DFT results

DFT (r2SCAN) run on InGe2SbO8 in C2/c finished: heat of formation = -1.7 eV/atom
r2SCAN+U run on KCoO2 in P4/nmm, neutral O vacancy finished: net magnetic moment of the vacancy supercell relative to the pristine supercell = 0.00 μ_B
DFT (r2SCAN) run on Sc2Pt2Hg in P4mm finished: magnetic moment = 0.0 μB/atom
RPBE run on ThRuSi2 in Cmcm, (010) surface finished: adsorption energy of atomic hydrogen at the GGA-RPBE level = -0.21 eV, ΔE_CO* (RPBE) = -0.46 eV, DFT-RPBE adsorption energy of atomic hydrogen minus that of CO = 0.25 eV
DFT (PBE) run on surface composed of F–Si–CH2–Si–Cl dimers finished: strain and steric energy = 0.57 eV per dimer, ionization energy = 5.43 eV
DFT (r2SCAN) run on Al2CuCa in Cmcm, #63 finished: theoretical bandgap energy = 0.0 eV
DFT (r2SCAN) run on Al2VB4 in R-3m, #166 finished: heat of formation = -0.3 eV/atom
DFT (r2SCAN) run on PaPd2Sn in Fm-3m finished: heat of formation = -0.6 eV/atom
DFT (PBE) run on Al2PtLi in Fm-3m, #225 finished: magnetic moment = 0.0 μB/atom
DFT (r2SCAN) run on PtPr in Pnma, #62 (remark: 4f moments left out) finished: magnetic moment = 0.0 μB/atom
DFT (PBE) run on Rh6Ce2Ba(0001) in R-3m, #166 finished: surface energy σ = 0.6 J m-2
hybrid DFT (HSE06) run on InSbO4 in I41md, #109 finished: theoretical smallest direct gap = 1.93 eV
PBEsol run on InP: InP with 1 Be, 1 Mg and 2 H added, and 2 In removed, structure c8900f finished: E_rel (start = 0) = -0.42 eV
r2SCAN+D4 run on NbO2Br in P4mm, #99 finished: heat of formation = -2.3 eV/atom
r2SCAN run on (Ge, Te) co-doped GaAs–21% GaP (10^20.2 cm⁻³ Ge, 10^18.8 cm⁻³ Te) annealed at 475 °C after growth at 1000 °C in 10^−1 bar of hydrogen at anion share 0 finished: log10 of the hole concentration in cm⁻³ = 20.15, common logarithm of the solubility per cubic centimeter = 20.35, supersaturation in energy terms = -0.0759 eV
hybrid DFT (HSE06) run on TaTi2AgS6 in R-3, #148 finished: theoretical bandgap energy = 0.0 eV